Calculated properties

With RPBE, we obtain for tungsten (space group #223) (A15-type, [111] tensile loading, transverse and shear stresses relaxed) a true tensile stress at 15% strain of 27.0 GPa, a true tensile stress at 17.5% strain of 27.3 GPa, a true tensile stress at 20% strain of 27.1 GPa, a true tensile stress at 22.5% strain of 26.9 GPa, a true tensile stress at 25% strain of 27.1 GPa and a true tensile stress at 27.5% strain of 27.4 GPa. Calculations on interstitial Fe in zinc-blende ZnS (space group F-43m) with DFT (r2SCAN) (remark: a lower state may be missing) yield a Fe local moment for q = +1 (PAW sphere) of 2.70 μB and a Fe local moment for q = 0 (PAW sphere) of 2.10 μB. Calculations on Cd on the N site (Cd_N) in diniobium nitride (space group #162) (lowest of the nonequivalent sites, elemental-reference or zero-vacancy-energy bounds for the rich limits, equilibrium with other compounds disregarded) with DFT (r2SCAN) (remark: not checked against measurements) yield a solution energy of Cd under Nb-rich conditions, relative to bulk Cd of 6.27 eV and a solution energy of Cd under N-rich conditions, relative to bulk Cd of 9.42 eV. With LC-ωPBE-D3(BJ)/SMD//B3LYP-D4, we obtain for hydrolytic Hf–N bond cleavage with H₃O⁺ in acidic aqueous solution (oxidised hafnium nitride surface modelled as a HfF₃-NHHf(OH)₃ cluster) (with 3 extra water molecules treated explicitly, 1 mol L⁻¹ etchant, via hydrolysis) (remark: this method missed its lab check; the metal has fewer neighbors than in many solids, so may react far more easily than its film; the metal may hold too few waters; ωB97M-V's barriers on metals are below measured ones; forms with a further bridge, which can be much lower, were left out) an overall free-energy barrier ΔG‡ (25 °C, largest climb from the reactants or any earlier minimum) of 77.2 kJ mol⁻¹ and a log10 of the Eyring rate constant per bond (s⁻¹) at 25 °C and 1 M etchant of -0.7. Calculations on the reaction Ir(MeCp)(chd)* → Ir(cyclo[C(CH2)CHCHCHCH])(chd)* + H* on Ir(211) precovered with 7.7 CO per nm² (1.82 nm² cell, chd: 1,3-cyclohexadiene) with harmonic transition-state theory on RPBE//rev-vdW-DF2 (remark: an adsorbate's ring lies on the surface, and has nearly left its metal; may be too fast, as any rise to the separated fragments isn't counted; the reactant is unbound in this method, so this means little) yield a log₁₀ of the forward rate constant kf (s⁻¹) at 200 °C of 6.6, a log₁₀ of the forward rate constant kf (s⁻¹) at 300 °C of 7.7 and a log₁₀ of the forward rate constant kf (s⁻¹) at 400 °C of 8.4. Calculations on cobalt (space group #194) (uniaxial strain εzz, z ⊥ (11-20), εxx = εyy = εxy = 0) with RPBE (remark: not checked against measurements; the functionals may not fail in the same way; in PBEsol an instability sets in before the peak) yield a uniaxial-strain ideal strength σ_ideal at the first Cauchy stress maximum of 27.4 GPa and a nominal tensile strain at the stress maximum of 63 %. With LAK on r2SCAN geometries, we obtain for an O atom (bonded to 1 In and 4 Zn at 1.99 to 2.31 Å) in amorphous In-Zn oxide (In:Zn = 1:3) (defect-free, quenched sample 7) (remark: such values missed their lab check; a learned potential made the glass) a ¹⁷O quadrupolar coupling constant C_Q of 1.91 MHz. Calculations on one B atom on suspended single-layer hexagonal BN containing a one-ring (six-atom) vacancy with 6 edge atoms each passivated by a single H with rev-vdW-DF2 on r2SCAN+rVV10 geometries (remark: r2SCAN+rVV10 missed the one such barrier measured; bonds of the sheet break open; a trap on the path costs more to leave; changing places with one of the sheet's atoms may be far easier; partly strain, at r2SCAN+rVV10's lattice constant) yield a barrier height for translocation through the sheet starting from where it lands of 0.96 eV.